DFT results

At the PBEsol level, vacancies created by randomly removing Al atoms in Mo3Al in No. 223 (48% of Al sites, equivalent to 12.0 per 100 total lattice sites) shows a typical distance from Al to the nearest Al of 4.13 Å, a typical distance from Al to the nearest Mo of 2.70 Å and a typical distance from Mo to the nearest Mo of 2.40 Å.

At the PBEsol level, a random distribution of Ru on the Al sublattice of RuAl in No. 221 (24% of Al sites, equivalent to 11.8 per 100 total lattice sites) shows a typical distance from Al to the nearest Al of 2.91 Å, a typical distance from Al to the nearest Ru of 2.54 Å and a typical distance from Ru to the nearest Ru of 2.57 Å.